DFT results

| Formula | System | Theory | Remark | Intrinsic activation energy (relative to the adsorbed reactant) [eV] | Energy of the TS referenced to the separated reactants [eV] | Reverse activation energy from the adsorbed products [eV] |
|---|---|---|---|---|---|---|
| OH-terminated a-SiO₂, 4.1 OH/nm² | etch step (*O)SiF3 + HF(g) → *OH + SiF4(g) (HF breaking the last Si-O back bond; once the site has reacted with 2 HF), initial bond lengths at one Si site: Si–F 1.56, 1.57, 1.57 Å, Si–O 1.60 Å, cell area 1.45 nm² | rev-vdW-DF2//r2SCAN+rVV10 | r2SCAN+rVV10 missed its lab check on barriers; a lower path may exist; one patch of a glass that a learned potential made; one site of one small amorphous model; the surface is metastable, as it has a lower form | 1.23 | 0.73 | 1.10 |
| (2×1)-reconstructed Si(100) carrying one H on every dimer atom | etch step (*Si)2(*SiH)Si(OH) + H2O(g) + NH3(g) → (*Si)2Si(OH)2 + *SiH2 + NH3(g) (H2O breaking the Si-Si dimer bond, with NH3 as the proton's relay), 1.18 nm² supercell | ωB97M-V//r2SCAN+rVV10 with a CCSD(T) cluster correction | r2SCAN+rVV10 missed its lab check on barriers; a higher saddle may lie on the way; a lower path may exist; the saddle covers only part of the step | 0.97 | 0.13 | 1.82 |